Computed values

Within ωB97M-V//ωB97X-D3(BJ), gaseous Ga(OAc)3 (name: tris(acetato)gallium) (remark: not checked against measurements) is found to have a vertical ionization energy of 10.76 eV, an adiabatic ionization energy (the cation is rearranged) of 9.54 eV, an adiabatic electron affinity (the anion is rearranged) of 0.45 eV and an anion vertical detachment energy (the anion is rearranged) of 3.31 eV.
Within PBE0-D3(BJ)//ωB97X-D3(BJ), gaseous TiMeF2 (name: difluoro(methyl)titanium) (remark: not checked against measurements) is found to have a vertical ionization energy of 8.78 eV, an adiabatic ionization energy of 8.33 eV and a vertical electron affinity of 0.58 eV.
Within PBE0-D3(BJ)//ωB97X-D3(BJ), gaseous SeEtCl (name: chloro(ethyl)selenium) (remark: not checked against measurements) is found to have a vertical ionization energy of 8.63 eV, an adiabatic ionization energy of 8.53 eV, a vertical electron affinity of 0.15 eV, an adiabatic electron affinity of 1.46 eV and an anion vertical detachment energy of 2.88 eV.
Within B2GP-PLYP-D3(BJ)//ωB97X-D3(BJ), gaseous (SiH3)2O (name: disiloxane) (remark: not checked against measurements) is found to have a vertical ionization energy of 11.27 eV and an adiabatic ionization energy of 10.71 eV.
gaseous BH2(SiMe3) (name: (trimethylsilyl)borane) was studied in r2SCAN-D4//ωB97X-D3(BJ) (remark: not checked against measurements), where its vertical ionization energy equals 9.35 eV, its adiabatic ionization energy (the cation is rearranged) equals 7.94 eV, its vertical electron affinity equals 0.60 eV, its adiabatic electron affinity equals 0.88 eV and its anion vertical detachment energy equals 1.01 eV.
gaseous SiF3(NH3) (name: amminetrifluorosilicon) was studied in r2SCAN-D4//ωB97X-D3(BJ) (remark: not checked against measurements), where its vertical ionization energy equals 8.24 eV, its adiabatic ionization energy equals 5.63 eV, its vertical electron affinity equals 0.49 eV, its adiabatic electron affinity (the anion is in loosely held pieces) equals 1.95 eV and its anion vertical detachment energy (the anion is in loosely held pieces) equals 3.20 eV.
Within r2SCAN-D4//ωB97X-D3(BJ), gaseous SiF(NH2)3 (name: triaminofluorosilane) (remark: not checked against measurements) is found to have a vertical ionization energy of 8.98 eV and an adiabatic ionization energy of 8.59 eV.
gaseous Rh(allyl)2 (name: bis(allyl)rhodium) was studied in B2GP-PLYP-D3(BJ)//ωB97X-D3(BJ) (remark: not checked against measurements), where its vertical ionization energy equals 7.38 eV, its adiabatic ionization energy equals 6.09 eV, its vertical electron affinity equals 1.43 eV, its adiabatic electron affinity equals 1.72 eV and its anion vertical detachment energy equals 1.84 eV.
gaseous SiEt2Cl (name: chlorodiethylsilicon) was studied in CCSD(T)//ωB97X-D3(BJ) (remark: not checked against measurements), where its vertical ionization energy equals 7.66 eV, its adiabatic ionization energy equals 6.56 eV, its vertical electron affinity equals 0.85 eV and its anion vertical detachment energy equals 2.30 eV.
Within B2GP-PLYP-D3(BJ)//ωB97X-D3(BJ), gaseous ZrHF (name: fluorohydridozirconium) (remark: not checked against measurements) is found to have a vertical ionization energy of 7.12 eV and an adiabatic ionization energy of 7.02 eV.
Within ωB97M-V//ωB97X-D3(BJ), gaseous Zn(NHMe) (name: (methylamido)zinc) (remark: not checked against measurements; spin-contaminated) is found to have a vertical ionization energy of 7.83 eV.
gaseous MoMeF (name: fluoro(methyl)molybdenum) was studied in B2GP-PLYP-D3(BJ)//ωB97X-D3(BJ) (remark: not checked against measurements), where its vertical ionization energy equals 8.13 eV and its adiabatic ionization energy equals 8.01 eV.
gaseous WCp2H2 (name: bis(cyclopentadienyl)dihydridotungsten) was studied in ωB97M-V//ωB97X-D3(BJ) (remark: not checked against measurements), where its vertical ionization energy equals 6.17 eV and its adiabatic ionization energy equals 6.03 eV.
gaseous IrO2Br2 (name: dibromodioxoiridium) was studied in CCSD(T)//ωB97X-D3(BJ) (remark: not checked against measurements; a large triples correction), where its vertical ionization energy equals 9.24 eV.
Within PBE0-D3(BJ)//ωB97X-D3(BJ), gaseous B(NHMe)3 (name: tris(methylamino)borane) is found to have a vertical ionization energy of 7.92 eV.
gaseous YH2(NH2) (name: amidodihydridoyttrium) was studied in r2SCAN-D4//ωB97X-D3(BJ) (remark: not checked against measurements), where its vertical ionization energy equals 8.57 eV, its adiabatic ionization energy (the cation is rearranged) equals 6.77 eV, its vertical electron affinity equals 0.48 eV, its adiabatic electron affinity equals 0.69 eV and its anion vertical detachment energy equals 0.79 eV.
gaseous InMe2(SiCl3) (name: dimethyl(trichlorosilyl)indium) was studied in ωB97M-V//ωB97X-D3(BJ) (remark: not checked against measurements), where its vertical ionization energy equals 9.11 eV, its adiabatic ionization energy equals 8.24 eV, its vertical electron affinity equals 0.58 eV, its adiabatic electron affinity equals 1.29 eV and its anion vertical detachment energy equals 2.12 eV.
gaseous Ta(OMe)3 (name: trimethoxotantalum) was studied in PBE0-D3(BJ)//ωB97X-D3(BJ) (remark: not checked against measurements), where its vertical ionization energy equals 5.70 eV and its adiabatic ionization energy equals 5.62 eV.
Within r2SCAN-D4//ωB97X-D3(BJ), gaseous SnMeCl (name: chloro(methyl)tin) (remark: not checked against measurements) is found to have a vertical ionization energy of 8.63 eV, an adiabatic ionization energy of 8.38 eV, a vertical electron affinity of 1.11 eV, an adiabatic electron affinity of 1.28 eV and an anion vertical detachment energy of 1.35 eV.
gaseous TaO2Br (name: bromodioxotantalum) was studied in r2SCAN-D4//ωB97X-D3(BJ) (remark: not checked against measurements), where its vertical ionization energy equals 10.35 eV, its adiabatic ionization energy equals 10.15 eV, its vertical electron affinity equals 2.64 eV, its adiabatic electron affinity equals 2.77 eV and its anion vertical detachment energy equals 3.02 eV.
Within r2SCAN-D4//ωB97X-D3(BJ), gaseous InMe2(NHtBu) (name: (tert-butylamido)dimethylindium) (remark: not checked against measurements) is found to have a vertical ionization energy of 7.65 eV, an adiabatic ionization energy of 6.99 eV, an adiabatic electron affinity of 0.43 eV and an anion vertical detachment energy of 1.06 eV.
gaseous IrCl3 (name: iridium trichloride) was studied in r2SCAN-D4//ωB97X-D3(BJ) (remark: not checked against measurements), where its vertical ionization energy equals 9.42 eV and its vertical electron affinity equals 2.91 eV.
Within PBE0-D3(BJ)//ωB97X-D3(BJ), gaseous VO(OiPr)3 (name: triisopropoxooxovanadium) (remark: not checked against measurements) is found to have a vertical ionization energy of 9.12 eV, an adiabatic ionization energy of 8.88 eV, a vertical electron affinity of 0.33 eV, an adiabatic electron affinity of 1.45 eV and an anion vertical detachment energy of 2.47 eV.
gaseous AlH2(SH) (name: dihydrido(sulfanyl)aluminium) was studied in ωB97M-V//ωB97X-D3(BJ) (remark: not checked against measurements), where its vertical ionization energy equals 10.27 eV, its adiabatic ionization energy equals 9.71 eV, its adiabatic electron affinity equals 0.32 eV and its anion vertical detachment energy equals 1.15 eV.